Simulation summary

| crystal | space group | functional | interband ε2 (3 eV) | interband ε2 (5 eV) |
|---|---|---|---|---|
| titanium antimonide (Ti10Sb7) | P-31m | r2SCAN meta-GGA | 11 | 11 |